Simulation summary

Task: estimate the DFT (PBEsol) result for a (100)-oriented film of Mn3Ga2Al2 (about 8 Å thick (on the ordered crystal's own axes), with Sn for the outermost Al).
Answer: work function 4.51 eV

Q: What does DFT-LDA give for a nanosheet of Hf3PtS4Te4 [P2/m] (2 layers) (remark: doubtful)?
A: The work function is 5.15 eV.